DFT results

Compound & Symmetry & System & Functional & Remark & Result \\
\hline
tetragonal ordered In0.8Ga0.2As & I-4, no. 82 & - & PET-OMat-S (machine-learned potential) & - & elastic modulus C44 35.60 GPa; isotropic Poisson ratio (VRH) 0.272; Vickers hardness H_V from an empirical formula 4.087 GPa; v_L (polycrystal) 4.042 km s⁻¹; polycrystalline transverse sound velocity 2.263 km s⁻¹; Debye temperature from elastic constants 245.8 K \\
rhombohedral Mo2V2W & R-3m, no. 166 & - & PET-OMat-S (machine-learned potential) & - & elastic modulus C44 90.30 GPa; isotropic Poisson ratio (VRH) 0.357; v_L (polycrystal) 5.580 km s⁻¹; polycrystalline transverse sound velocity 2.634 km s⁻¹; Debye temperature from elastic constants 358.9 K \\
trigonal Cd3S2Se4Zn3 & P3m1, no. 156 & - & Stillinger-Weber (force field) & - & elastic modulus C44 28.93 GPa; isotropic Poisson ratio (VRH) 0.274; v_L (polycrystal) 4.569 km s⁻¹; polycrystalline transverse sound velocity 2.549 km s⁻¹; Debye temperature from elastic constants 292.0 K \\
tetragonal CoPt7 & I4/mmm, no. 139 & - & PET-OMat-S (machine-learned potential) & - & elastic modulus C44 84.11 GPa; isotropic Poisson ratio (VRH) 0.364; v_L (polycrystal) 3.984 km s⁻¹; polycrystalline transverse sound velocity 1.844 km s⁻¹; Debye temperature from elastic constants 250.0 K \\
tetragonal CrLi2O4Pb & I-42m, no. 121 & - & PBEsol & doubtful: the cell is unstable against strain in DFT & elastic modulus C44 16.01 GPa; isotropic Poisson ratio (VRH) 0.378; v_L (polycrystal) 4.507 km s⁻¹; polycrystalline transverse sound velocity 1.998 km s⁻¹; Debye temperature from elastic constants 293.8 K \\
rhombohedral CrF6Tl & R-3, no. 148 & - & HSE06 & - & elastic modulus C44 39.91 GPa; largest atomic spin magnetic moment 2.581 μB; isotropic Poisson ratio (VRH) 0.106; v_L (polycrystal) 3.177 km s⁻¹; polycrystalline transverse sound velocity 2.110 km s⁻¹; Debye temperature from elastic constants 282.4 K \\
Ti2NbSb & P4/mmm & - & PET-OMat-S (machine-learned potential) & - & elastic modulus C44 55.39 GPa; isotropic Poisson ratio (VRH) 0.306; v_L (polycrystal) 5.303 km s⁻¹; polycrystalline transverse sound velocity 2.805 km s⁻¹; Debye temperature from elastic constants 354.4 K \\
LaCdPS & R-3m & on the lattice of LaZnPS & PET-MAD-S 1.6 (machine-learned potential) & - & elastic modulus C44 32.00 GPa; isotropic Poisson ratio (VRH) 0.342; v_L (polycrystal) 4.431 km s⁻¹; polycrystalline transverse sound velocity 2.174 km s⁻¹; Debye temperature from elastic constants 253.9 K \\
tetragonal Al4Au3Ru & P4/mmm, no. 123 & - & MACE-MPA-0 (machine-learned potential) & - & elastic modulus C44 34.68 GPa; isotropic Poisson ratio (VRH) 0.426; v_L (polycrystal) 4.034 km s⁻¹; polycrystalline transverse sound velocity 1.448 km s⁻¹; Debye temperature from elastic constants 196.9 K \\
rhombohedral BrCdPSr & R3m, no. 160 & - & PET-OMat-S (machine-learned potential) & - & elastic modulus C44 13.34 GPa; isotropic Poisson ratio (VRH) 0.142; v_L (polycrystal) 3.302 km s⁻¹; polycrystalline transverse sound velocity 2.134 km s⁻¹; Debye temperature from elastic constants 221.6 K \\
tetragonal Cu2PtTi & P4/mmm, no. 123 & - & PET-OMat-S (machine-learned potential) & - & elastic modulus C44 42.99 GPa; isotropic Poisson ratio (VRH) 0.396; v_L (polycrystal) 4.228 km s⁻¹; polycrystalline transverse sound velocity 1.752 km s⁻¹; Debye temperature from elastic constants 244.9 K \\
trigonal AlC2Ta2Ti3 & P3m1, no. 156 & - & PET-OMat-S (machine-learned potential) & - & elastic modulus C44 54.51 GPa; isotropic Poisson ratio (VRH) 0.288; v_L (polycrystal) 5.553 km s⁻¹; polycrystalline transverse sound velocity 3.030 km s⁻¹; Debye temperature from elastic constants 412.3 K \\
hexagonal AgCo7 & P-6m2, no. 187 & - & EAM (force field) & - & elastic modulus C44 57.35 GPa; isotropic Poisson ratio (VRH) 0.355; v_L (polycrystal) 5.205 km s⁻¹; polycrystalline transverse sound velocity 2.469 km s⁻¹; Debye temperature from elastic constants 361.4 K \\
hexagonal NaO2Ta & P63/mmc, no. 194 & - & SevenNet-0+D3(BJ) (machine-learned potential) & - & elastic modulus C44 96.81 GPa; isotropic Poisson ratio (VRH) 0.300; v_L (polycrystal) 5.564 km s⁻¹; polycrystalline transverse sound velocity 2.975 km s⁻¹; Debye temperature from elastic constants 447.5 K \\
tetragonal osmium tetroxide & I-42m, no. 121 & - & PET-OMat-S+D3(BJ) (machine-learned potential) & - & elastic modulus C44 9.56 GPa; isotropic Poisson ratio (VRH) 0.208 \\
hexagonal CuGaSr & P63/mmc, no. 194 & - & PET-OMAD-S (machine-learned potential) & - & elastic modulus C44 21.28 GPa; isotropic Poisson ratio (VRH) 0.339; v_L (polycrystal) 3.430 km s⁻¹; polycrystalline transverse sound velocity 1.693 km s⁻¹; Debye temperature from elastic constants 198.2 K \\